## Cs2MoCl4F2 (space group C2/m)
r2SCAN+U+rVV10 results
b-axis hole effective mass: 12 m_e
a-axis hole mass mh,a: 13 m_e